Simulation summary

crystal & space group & system & method & theoretical smallest direct gap [eV] & median energy of the optical transitions [eV] \\
\hline
MgLi2SiS4 & I-42m & on the lattice of MgLi2SiSe4 & HSE06 hybrid DFT & 4.013 & 8.196 \\